At the r²SCAN level, dilute-limit Pd incorporation in Zr₂AlC MAX phase (space group P6₃/mmc, No. 194) shows a solution energy of Pd on the Al site at saturation of 1.50 eV and a Pd_Al defect relaxation volume ΔV_rel of -2.5 Å3.
At the r2SCAN+U level, WMo₂O₆ (space group P4₂/mnm, No. 136) shows an elastic shear modulus of 79 GPa and an E-modulus of 210 GPa.
At the HSE level, HgInGaSe₄ (space group I4̄, No. 82) shows a theoretical lowest direct bandgap of 1.66 eV.
According to r²SCAN, SrRh₂Ge₂ (space group I4/mmm, No. 139) has a formation energy of -0.8 eV/atom.
At the HSE level, Nd₃GaO₆ (space group Cmc2₁, No. 36) (remark: without spin-orbit coupling) shows a HSE06 Fermi surface complexity factor for electrons of 1, a smallest principal electron effective mass (HSE06) of 0.46 m_e, a HSE06 electron effective mass along the heaviest direction of 0.49 m_e, a minimum same-k energy spacing from the lowest conduction band to the next near the conduction band minimum in HSE06 of 0.80 eV, an assured electron complexity factor (HSE06) of 1 and an assured electron DOS mass m_de calculated with the HSE06 hybrid functional of 0.47 m_e.
At the the study of doping limits (r2SCAN, against HSE06's band edges) level, AgReO₄ (space group I4₁/a, No. 88) shows an n-type dopability limit below the conduction-band minimum (CBM) of 0.88 eV.
At the a fit to the RPA's screening (on r2SCAN's bands) level, ZnGeSbAs (space group Cc) shows a reciprocal screening length of 1.18 Å⁻¹.
At the r²SCAN level, the (101) surface of RuIn2 (space group P4/mmm) shows a work function φ of 4.2 eV.
At the r²SCAN level, the (110) surface of InAlN2 (space group Pna21) shows a surface energy γ of 1.9 J/m².
According to r2SCAN+D4, Nb₅S₄ (space group I4/m, No. 87) has an atomic volume of 17 Å³ per atom.
According to r²SCAN, Pd₇InGe₂ (space group I4/mmm, No. 139) has a crystal density of 10.31 g/cm³, an energy above the lowest-energy combination of other phases of 15 meV/atom, an E_coh of 4.39 eV/atom and a DOS(E_F) of 0.30 per eV per atom.
According to r²SCAN, Mn₅ZnGa₄ (space group P4/mmm, No. 123) (remark: the magnetic order is undecided) has a net spin moment of 0.3 Bohr magnetons per atom.
At the r²SCAN level, Ca2Ge (space group Fm-3m) shows a crystal density of 2.75 g/cm³, an energy above the lowest-energy combination of other phases of -75 meV/atom and an E_coh of 3.41 eV/atom.
At the r²SCAN level, Ce₂Co₁₂P₇ (space group P6̄, No. 174) shows a site magnetic moment (max.) of 1.33 μB, a magnetization of 0.33 T, a magnitude of the spin polarization at the Fermi level of 52 % and a magnetic energy difference ΔE = E_other − E_FM (lowest-energy other order) of 16 meV per magnetic atom.
At the r2SCAN, for its lowest face level, orthorhombic Gd₂TiO₅ shows an E_surf of 0.87 J/m² and an E_vac − E_VBM for this surface of 6.41 eV.
According to r2SCAN+rVV10, a (110)-oriented surface of MgCdGe₂P₄ (space group I4̄, No. 82) has a surface energy γ of 0.9 J/m².
According to HSE06+TS (on r2SCAN+D4's structures), Ta₂Mo₂O₁₁ (space group R3̄m, No. 166) (scheme: MBD-FI, parts: layers) has a HSE06 exfoliation energy E_exf with TS dispersion correction of 38.79 meV/Å².
At the HSE06 with spin-orbit coupling where it matters, at 300 K level, chalcopyrite BeGeP₂ shows a m*_DOS,h (HSE06) of 0.61 m_e.
According to r2SCAN+DMFT at 600 K with a fixed double counting, ThCr2Si2-type LaCo₂Si₂ (double counting: fixed, kelvin: 600) has a smaller of the magnetic-ion shares of the valence and conduction band edge states in DMFT, taken as 0 when no gap exists or a wide band sets it of 0.00 %.
At the r²SCAN level, a (112)-oriented surface of NiRhSn₄ (space group P4/mmm, No. 123) (NSP calculation) shows a surface energy γ of 0.8 J/m².
At the r²SCAN level, an interstitial H atom (Hᵢ) in CuZn₃ (space group P3m1, No. 156) shows an E_bind (single H interstitial) of -0.35 eV, a volume change on inserting one H atom of 4.2 Å3 and a ΔM_tot of the cell on adding one H atom of 0.00 μB.
At the r²SCAN level, LuTa₃O₉ (space group P2₁, No. 4) shows a theoretical band gap of 4.0 eV.
At the r2SCAN+rVV10 level, a (021)-oriented surface of HfNi₃ (space group Pmmn, No. 59) (NSP calculation) shows a work function φ of 4.4 eV.
At the r²SCAN level, a (112̄2)-oriented surface of CaNiAl₉ (space group P6₃/mmc, No. 194) (NSP calculation) shows a surface energy γ of 1.0 J/m².
At the HSE level, Th₂N₂Te (space group I4/mmm, No. 139) shows a theoretical lowest direct bandgap of 2.34 eV and a theoretical band gap in the presence of spin-orbit coupling of 1.94 eV.
According to BEEF-vdW, on RPBE's structures, the (231) surface of TaReSi (space group Ima2) has a H adsorption energy (BEEF-vdW) of -0.88 eV.
According to r²SCAN, a (103)-oriented surface of Fe₃Co₇ (space group P4/mmm, No. 123) has a surface energy γ of 2.8 J/m².
According to r²SCAN, a (011̄2)-oriented surface of Hf₈C₅ (space group R3̄m, No. 166) has a r2SCAN molecular adsorption energy of CH₄ of -0.12 eV.
At the G0W0 from r2SCAN level, rhombohedral Al₄C₃ (start: r²SCAN) shows a minimum direct gap from r²SCAN-based G₀W₀ of 3.12 eV and an energy of the minimum direct gap above E_g in r²SCAN-based G₀W₀ of 0.71 eV.
At the r²SCAN level, Nd₂Co₆Ni₆Ge₈H (space group P3m1, No. 156) (NSP calculation) shows an atomic volume of 13 Å³ per atom.
According to r²SCAN, CsNbN2 (space group Fd-3m) has a DOS effective mass of electrons m_de of 0.69 m_e, a DOS effective mass m_d* for holes of 4.31 m_e, a minimum interband spacing to the next-higher band over near-edge electron states of 0.00 eV, an electron effective mass in the lightest direction of 0.43 m_e, a maximum directional electron effective mass of 0.43 m_e and a splitting between the spin-up and spin-down conduction band minima of 0.00 eV.
At the r²SCAN level, Sc₄Sb₃Se (space group Cmmm, No. 65) shows an elastic shear modulus of 45 GPa and an E-modulus of 113 GPa.